Simulation summary

P substituting for Al at the Σ5 (310)[001] symmetric tilt grain boundary in θ-CuAl2 (solute coverage 1.1 atoms/nm²) was studied in DFT-PBEsol (remark: not checked against measurements; may include another fault beside the boundary), where its segregation energy at the most favourable site relative to the corresponding bulk CuAl2 site, negative if bound equals -0.49 eV.